Calculated properties

Au7InGa3Rh3O14 (P63) (temperature: 300, grain: 50) was studied in Boltzmann equation in r²SCAN, where its mean fractional phonon linewidth at T = 300 K from r²SCAN Boltzmann transport calculations equals 0.98 % and its mean phonon thermal conductivity κph at 300 K and 50 nm grain size calculated with the r2SCAN functional equals 4.6 W/m·K.
Within Boltzmann equation in r²SCAN+rVV10, MnPo (F-43m) (temperature: 300) is found to have a mean fractional phonon linewidth at T = 300 K from r²SCAN Boltzmann transport calculations of 2.09 % and a Wigner coherence term as a fraction of the total lattice thermal conductivity at 300 K (r2SCAN, Boltzmann transport) of 1.27 %.
Within Boltzmann equation in r²SCAN, KGeH3 (Pnma) (temperature: 300) is found to have a mean fractional phonon linewidth at T = 300 K from r²SCAN Boltzmann transport calculations of 9.72 %.
MgBeMn2Ga4Mo3O16 (P3m1) (temperature: 300) was studied in Boltzmann equation in r²SCAN, where its mean fractional phonon linewidth at T = 300 K from r²SCAN Boltzmann transport calculations equals 1.38 % and its Wigner coherence term as a fraction of the total lattice thermal conductivity at 300 K (r2SCAN, Boltzmann transport) equals 3.81 %.
Within Boltzmann equation in r²SCAN, Gd3Mg2AlSi2O12 (I41/acd) (temperature: 300) is found to have a mean fractional phonon linewidth at T = 300 K from r²SCAN Boltzmann transport calculations of 1.29 % and a Wigner coherence term as a fraction of the total lattice thermal conductivity at 300 K (r2SCAN, Boltzmann transport) of 11.75 %.
Within Boltzmann equation in r²SCAN, BeGeF6 (R-3) (temperature: 300) is found to have a mean fractional phonon linewidth at T = 300 K from r²SCAN Boltzmann transport calculations of 8.04 %.
Within Boltzmann equation in r²SCAN, Sb2O(SO4)2 (P41212) (temperature: 300) is found to have a mean fractional phonon linewidth at T = 300 K from r²SCAN Boltzmann transport calculations of 22.20 %.
Within Boltzmann equation in r²SCAN, K2LiAsO4 (P21) (temperature: 300) is found to have a mean fractional phonon linewidth at T = 300 K from r²SCAN Boltzmann transport calculations of 8.50 %.